First-principles data

1. hexagonal dinickel silicide [P-62m]: r2SCAN meta-GGA (remark: metallic, and in good metals electrons carry most of the heat) electronic thermal conductivity κ<sub>e</sub> at 300 K estimated using the Wiedemann-Franz law 54 W m⁻¹ K⁻¹, ratio of bulk to shear moduli (K/G) 2.73, longitudinal sound velocity 6.55 km/s, sound velocity v<sub>T</sub> (shear mode) 3.25 km/s, average speed of sound 3.65 km/s, Θ<sub>D</sub> 492 K, lower limit of lattice thermal conductivity 1.5 W m⁻¹ K⁻¹
2. tetragonal Sn<sub>3</sub>Pd<sub>12</sub>As [P4/mmm]: r2SCAN meta-GGA real relative permittivity (n² − k²) at 633 nm -8.1, imaginary permittivity ε″ at 633 nm 35
3. monoclinic UPb<sub>2</sub>Cs<sub>3</sub>S<sub>6</sub> [C2/m]: r2SCAN+rVV10 shifted to the HSE06 gap calculated excess of the optical onset over the energy gap 0.48 eV, absorption threshold for vertical transitions at α = 10 μm⁻¹ 3.12 eV, direct absorption coefficient at 589 nm 0.00 per μm, ideal solar cell efficiency for a 0.5 μm thick absorber with direct absorption only 7.4 %
4. trigonal Mo<sub>2</sub>ScAgO<sub>8</sub> [P-3m1]: r2SCAN meta-GGA nearest-neighbour Mo–O distance 1.71 Å, nearest-neighbour Sc–O distance 2.09 Å, nearest-neighbour Ag–O distance 2.54 Å
5. TlBH4 [F-43m]: r2SCAN meta-GGA mean Tl Bader volume 31.9 Å³, mean B Bader volume 4.1 Å³, mean H Bader volume 10.1 Å³
6. tetragonal CmSi<sub>2</sub> [I4<sub>1</sub>/amd]: r2SCAN meta-GGA Drude plasma energy ħΩ_p 3.91 eV, Fermi velocity v<sub>F</sub> (rms) 5.14 ×10⁵ m/s, product of resistivity and mean free path 17.6 ×10⁻¹⁶ Ω m², ω<sub>p</sub>,min 3.69 eV, largest principal value of ω<sub>p</sub> 4.31 eV, electrical resistivity times electron mean free path (ρ·λ) for transport along the best axis 14.8 ×10⁻¹⁶ Ω m²
7. monoclinic AcBa<sub>2</sub>NaTe<sub>4</sub> [P2/m]: r2SCAN+rVV10 electron DOS effective mass 0.61 mₑ, effective density of states in the conduction band at 300 K 1.2e+19 cm⁻³, energy separation to the next conduction band 1.59 eV, hole effective mass 1.1 mₑ, DOS effective mass m*<sub>DOS</sub> (holes) 2.1 mₑ, effective density of states in the valence band at 300 K 7.6e+19 cm⁻³
8. Li4PbNiO6 [C2]: r2SCAN+U m<sub>e</sub>* 1.70 mₑ
9. rhombohedral U<sub>3</sub>NaRb<sub>3</sub>Te<sub>8</sub> [R-3m]: r2SCAN+rVV10 enthalpy of formation -1.13 eV per atom
10. monoclinic CdAc<sub>2</sub>N<sub>2</sub>Br<sub>2</sub> [C2/m]: r2SCAN+rVV10 hole effective mass at 7° from the a axis 1.4 mₑ, m*<sub>h</sub>,b 1.9 mₑ, effective mass of holes at 7° to the ab-plane normal 12 mₑ
11. cubic LaTlFr<sub>2</sub>I<sub>6</sub> [Fm-3m]: r2SCAN+rVV10 cell volume per atom 52.9 Å³/atom
12. rhombohedral Gd<sub>2</sub>Ce<sub>5</sub>O<sub>13</sub> [R3m]: r2SCAN meta-GGA nearest-neighbour Gd–O distance 2.14 Å, nearest-neighbour Ce–O distance 2.29 Å
13. Rb4H2ClF [P2/m]: r2SCAN+rVV10 m*<sub>h</sub>,b 3.5 mₑ, hole effective mass at 17° from the a axis 45 mₑ
14. Ag2SiTe3 [Cc]: r2SCAN+rVV10 C<sub>11</sub> 57.2 GPa, C<sub>12</sub> 28.7 GPa, C<sub>13</sub> 25.4 GPa, C<sub>22</sub> 75.4 GPa, C<sub>23</sub> 31.1 GPa, C<sub>33</sub> 66.6 GPa
15. tetragonal La<sub>2</sub>SrB<sub>18</sub> [P4/mmm]: r2SCAN meta-GGA bulk elastic modulus 172 GPa
16. monoclinic Zr<sub>2</sub>CrTl<sub>2</sub>S<sub>6</sub> [C2/m]: r2SCAN meta-GGA m*<sub>h</sub>,b 1.4 mₑ, hole eff. mass (6° from [101]) 2.5 mₑ, hole eff. mass (6° from [10−1]) 12 mₑ